{"formula": "a-Y2Si2O7", "case": "reaction Si-O + H2O → Si-OH + H-O of one molecule with one Si-O bond, for one 1.57 Å Si–O bond chosen for a low-energy transition state, attacked Si bonded to 4 O, leaving O bonded to 1 Si and 1 Y with a bond angle of 139°", "xc": "r²SCAN+rVV10", "remark": "not checked against measurements; a learned potential made the glass; other bonds change too; the search is unsure in glasses with a metal; includes a lasting rearrangement of the glass", "pre-reactive complex energy relative to the separated reactants (free molecule and empty glass) [eV]": -1.13}
{"formula": "fluorine-doped silicate glass (SiOF) with 7 at% F (Si36F8O68 supercell)", "case": "reaction Si-O + HF → Si-F + H-O of one molecule with one Si-O bond, single typical site: bond length 1.63 Å, Si under attack with 4 O neighbors, departing O with 2 Si neighbors and a bond angle of 130°", "xc": "r²SCAN on r²SCAN+rVV10 geometries", "remark": "not checked against measurements; the glass is a bond-switching model", "pre-reactive complex energy relative to the separated reactants (free molecule and empty glass) [eV]": 0.16}
{"formula": "BPSG dielectric containing three boron and two phosphorus atoms per 14 silicon atoms (represented by Si28B6P4O75)", "case": "reaction Si-O + H2 → Si-H + H-O of one molecule with one Si-O bond, single typical site: bond length 1.62 Å, Si under attack with 4 O neighbors, departing O with 2 Si neighbors and a bond angle of 143°", "xc": "rev-vdW-DF2 on r²SCAN+rVV10 geometries", "remark": "not checked against measurements; the glass is a bond-switching model", "pre-reactive complex energy relative to the separated reactants (free molecule and empty glass) [eV]": 0.04}
{"formula": "OSG (SiCOH) with one methyl group per three Si atoms (modeled as Si30C10O55H30)", "case": "reaction Si-CH3 + NH3 → Si-NH2 + CH4 of one molecule with one Si-CH3 bond, single site chosen for a low-energy transition state: bond length 1.83 Å, Si under attack with 3 O and 1 C neighbors, departing C with 3 H and 1 Si neighbors and angles to the bond of 110°, 111° and 112°", "xc": "rev-vdW-DF2 on r²SCAN+rVV10 geometries", "remark": "not checked against measurements; the glass is a bond-switching model", "pre-reactive complex energy relative to the separated reactants (free molecule and empty glass) [eV]": 0.16}
{"formula": "a-ZrSiO4", "case": "reaction Zr-O + H2O → Zr-OH + H-O of one molecule with one Zr-O bond, one bond chosen as representative, 2.12 Å long, coordination 7 O at the attacked Zr and 3 Zr at the leaving O, angles to the bond at that O 109° and 132°", "xc": "r²SCAN on r²SCAN+rVV10 geometries", "remark": "not checked against measurements; a learned potential made the glass; other bonds change too; the search is unsure in glasses with a metal; includes a lasting rearrangement of the glass", "pre-reactive complex energy relative to the separated reactants (free molecule and empty glass) [eV]": -1.08}
{"formula": "Si27C18O45H54 model of porous organosilicate glass (SiCOH) with two methyls for every three silicon atoms", "case": "reaction Si-O + HCl → Si-Cl + H-O of one molecule with one Si-O bond, at a typical Si–O–Si linkage of 150°, breaking bond 1.62 Å, target Si bonded to 3 O and 1 C, leaving O to 2 Si", "xc": "PBE0-D3(BJ) on r²SCAN+rVV10 geometries", "remark": "not checked against measurements; the glass is a bond-switching model", "pre-reactive complex energy relative to the separated reactants (free molecule and empty glass) [eV]": -0.42}
{"formula": "amorphous SiO2 with one OH group to six Si (modelled as Si36O75H6)", "case": "reaction Si-O + H2O → Si-OH + H-O of one molecule with one Si-O bond, at one 1.62 Å bond picked as typical, with the attacked Si bonded to 4 O, and the leaving O to 2 Si at an angle of 131° to the bond", "xc": "r²SCAN+rVV10", "remark": "not checked against measurements; the glass is a bond-switching model", "pre-reactive complex energy relative to the separated reactants (free molecule and empty glass) [eV]": -0.29}
{"formula": "hydrogenated amorphous silicon carbonitride (SiCN:H) with 21% H (modelled as Si46N32C26H28)", "case": "reaction Si-H + NH3 → Si-NH2 + H2 of one molecule with one Si-H bond, at one 1.48 Å bond picked as typical, with the attacked Si bonded to 1 H, 1 N and 2 C, and the leaving H to 1 Si", "xc": "PBE0-D3(BJ) on r²SCAN+rVV10 geometries", "remark": "not checked against measurements; the glass is a bond-switching model; this glass's gap and easiest reactions may be those of defects", "pre-reactive complex energy relative to the separated reactants (free molecule and empty glass) [eV]": -0.44}
{"formula": "a-Al3O3N", "case": "reaction Al-N + H2O → Al-OH + H-N of one molecule with one Al-N bond, attack at Al bearing 2 O and 2 N, at one 1.87 Å bond selected for a low-energy TS, leaving N attached to 4 Al with its other bonds at 82°, 110° and 156° to this one", "xc": "PBE0-D3(BJ) on r²SCAN+rVV10 geometries", "remark": "not checked against measurements; a learned potential made the glass; other bonds change too; the search is unsure in glasses with a metal", "pre-reactive complex energy relative to the separated reactants (free molecule and empty glass) [eV]": -0.14}
{"formula": "a-GeO2", "case": "reaction Ge-O + H2O → Ge-OH + H-O of one molecule with one Ge-O bond, one bond selected for low ETS, r = 1.75 Å, CN(attacked Ge) = 4 O, CN(leaving O) = 2 Ge, θ(Ge–O–Ge) = 126°", "xc": "r²SCAN+rVV10", "remark": "not checked against measurements; a learned potential made the glass", "pre-reactive complex energy relative to the separated reactants (free molecule and empty glass) [eV]": -0.78}
{"formula": "amorphous SiOCN containing 11 atomic percent hydrogen (modeled as Si40O40N18C10H14)", "case": "reaction Si-C + H2O → Si-OH + H-C of one molecule with one Si-C bond, at one 1.88 Å bond picked as typical, with the attacked Si bonded to 2 O, 1 N and 1 C, and the leaving C to 4 Si at angles of 105°, 111° and 122° to the bond", "xc": "rev-vdW-DF2 on r²SCAN+rVV10 geometries", "remark": "not checked against measurements; the glass is a bond-switching model", "pre-reactive complex energy relative to the separated reactants (free molecule and empty glass) [eV]": -0.33}
{"formula": "a-Hf2Si2O5N2", "case": "reaction Si-N + NH3 → Si-NH2 + H-N of one molecule with one Si-N bond, one representative 1.7 Å bond, attacked Si coordinated by 2 O and 2 N, leaving N by 3 Si at 122° and 123° to that bond", "xc": "rev-vdW-DF2 on r²SCAN+rVV10 geometries", "remark": "not checked against measurements; a learned potential made the glass; other bonds change too; the search is unsure in glasses with a metal", "pre-reactive complex energy relative to the separated reactants (free molecule and empty glass) [eV]": -1.48}
{"formula": "a-Na2Si2O5", "case": "reaction Na-O + H2O → Na-OH + H-O of one molecule with one Na-O bond, one representative site: d(Na–O) = 2.2 Å, attacked Na neighbors 6 O, leaving O neighbors 1 Si + 3 Na, ∠Na–O–X = 93°, 103°, 124° from this bond", "xc": "PBE0-D3(BJ) on r²SCAN+rVV10 geometries", "remark": "not checked against measurements; a learned potential made the glass; other bonds change too; the search is unsure in glasses with a metal", "pre-reactive complex energy relative to the separated reactants (free molecule and empty glass) [eV]": -0.80}
{"formula": "a-HfSiO4", "case": "reaction Hf-O + NH3 → Hf-NH2 + H-O of one molecule with one Hf-O bond, single reaction site chosen for low ETS and low E_product, 1.97 Å bond, first shell of attacked Hf: 6 O, of leaving O: 2 Hf, θ(Hf–O–Hf) = 107°", "xc": "r²SCAN+rVV10", "remark": "not checked against measurements; a learned potential made the glass; other bonds change too; the search is unsure in glasses with a metal", "pre-reactive complex energy relative to the separated reactants (free molecule and empty glass) [eV]": -1.78}
{"formula": "hydrogenated amorphous silicon carbon nitride (SiCN:H) with 39 at.% H (model composition Si36N22C28H54)", "case": "reaction Si-CH3 + NH3 → Si-NH2 + CH4 of one molecule with one Si-CH3 bond, a single typical 1.87 Å bond between the attacked Si (bound to 2 N, 2 C) and the leaving C (bound to 3 H, 1 Si, angles to the bond 107°, 111°, 115°)", "xc": "r²SCAN+rVV10", "remark": "not checked against measurements; the glass is a bond-switching model; other bonds change too", "pre-reactive complex energy relative to the separated reactants (free molecule and empty glass) [eV]": 0.88}
{"formula": "organosilicate glass (SiCOH) with one methyl group to each Si (modelled as Si22C22O33H66)", "case": "reaction Si-CH3 + HCl → Si-Cl + CH4 of one molecule with one Si-CH3 bond, at one 1.85 Å bond picked for a low transition state, with the attacked Si bonded to 2 O and 2 C, and the leaving C to 3 H and 1 Si at angles of 111°, 111° and 113° to the bond", "xc": "r²SCAN on r²SCAN+rVV10 geometries", "remark": "not checked against measurements; the glass is a bond-switching model", "pre-reactive complex energy relative to the separated reactants (free molecule and empty glass) [eV]": -0.12}